DFT results

Crystal, Symmetry, Method, Remark, Electron effective mass m* [mₑ]
orthorhombic BaSrZr2O6, "Pmm2, No. 25", DFT (PBEsol), -, 0.54
monoclinic ZrTiN2Cl2, "P2/m, No. 10", DFT-LDA, -, 1.31
rhombohedral In2Al3P3As2, "R3m, No. 160", revPBE+D3(BJ), -, 0.37
monoclinic YScTa2O8, "P2, No. 3", DFT (r2SCAN), doubtful, 1.88